| formula | space group | system | method | result |
|---|---|---|---|---|
| MoNTi | P4/nmm | - | DFT-PBEsol | DOS within ~0.4 eV of E_F 0.562 states/eV per atom; G_Hill 126.0 GPa; Young's modulus (Voigt–Reuss–Hill average) 326.4 GPa; elastic modulus C11 445.5 GPa; elastic modulus C12 120.8 GPa; elastic modulus C13 201.0 GPa |
| Ag3Al4AuSr2 | C222 | Si_Al (site 2 of 3), substitution level 1/12 | DFT-HSE06 | DOS within ~0.4 eV of E_F 0.375 states/eV per atom |
| B2NiRu2 | P4/mbm | Cu_Ru, substitution level 1/16 | SCAN+rVV10 | DOS within ~0.4 eV of E_F 0.598 states/eV per atom |
| ordered Hf0.5Ti4.5Ge3 | P312 | - | DFT-PBEsol | DOS within ~0.4 eV of E_F 0.744 states/eV per atom |
| C2FeY2 | C2/m | neutral Va_Y (5-fold site), supercell of 30 atoms | r2SCAN+rVV10 | DOS within ~0.4 eV of E_F 0.430 states/eV per atom; spin polarization near E_F -2.51 %; net magnetic moment of the simulation cell (spin only) 9.285 μB; maximum site-projected spin moment 2.195 μB |
| Cu2NiPd3Sn2 | Pmmm | - | DFT (LDA) | DOS within ~0.4 eV of E_F 0.499 states/eV per atom |
| InLa3Sn3 | P-1 | neutral Va_La (7-fold site), supercell of 28 atoms | DFT-HSE06 | DOS within ~0.4 eV of E_F 0.487 states/eV per atom |
| Ag4AlLa5 | P4/mmm | - | BEEF-vdW | DOS within ~0.4 eV of E_F 1.092 states/eV per atom |
| HfMoZnZr | F-43m | neutral Va_Hf, supercell of 32 atoms | DFT-r2SCAN | DOS within ~0.4 eV of E_F 0.781 states/eV per atom |
| ZrSeTe | Cm | Cl substituting for Te (site 1 of 4), 1 in 12 | SG4 | DOS within ~0.4 eV of E_F 0.307 states/eV per atom |
| Ta8Zn | I4/mmm | - | DFT-r2SCAN | DOS within ~0.4 eV of E_F 0.893 states/eV per atom |
| Cu3SbTe4 | Pmn2_1 | Sn_Sb, substitution level 1/4 | DFT-HSE06 | DOS within ~0.4 eV of E_F 0.202 states/eV per atom |
| Sc2Rh5P2 | P4/mmm | neutral Sc interstitial, 36-atom cell | DFT-r2SCAN | DOS within ~0.4 eV of E_F 0.464 states/eV per atom |
| AgCrPd14 | P4/mmm | neutral B_i, supercell of 32 atoms | DFT-r2SCAN | DOS within ~0.4 eV of E_F 1.103 states/eV per atom; spin polarization near E_F 26.91 %; net magnetic moment of the simulation cell (spin only) 3.707 μB; maximum site-projected spin moment 3.340 μB |
| Al3Fe2Si | Fd-3m | Ge_Al, substitution level 1/12 | DFT-HSE06 | DOS within ~0.4 eV of E_F 0.282 states/eV per atom |
| La2PtAs2 | P63/mmc | - | DFT-r2SCAN | DOS within ~0.4 eV of E_F 0.209 states/eV per atom |